* LuMnSi in Pnma: r2SCAN meta-GGA electric field gradient (EFG) V_zz at lutetium nuclei -3.93 ×10²¹ V/m², Lu quadrupolar asymmetry parameter η_Q 0.63, Lu quadrupolar coupling magnitude 331 MHz, highest Lu NQR frequency 68.0 MHz, electric field gradient (EFG) V_zz at manganese nuclei 2.24 ×10²¹ V/m², Mn quadrupolar asymmetry parameter η_Q 0.69
* VGe in P213: r2SCAN meta-GGA electric field gradient (EFG) V_zz at vanadium nuclei 0.36 ×10²¹ V/m², V quadrupolar asymmetry parameter η_Q 0.00, V quadrupolar coupling magnitude 0.449 MHz, highest V NQR frequency 0.096 MHz, electric field gradient (EFG) V_zz at germanium nuclei -8.48 ×10²¹ V/m², Ge quadrupolar asymmetry parameter η_Q 0.00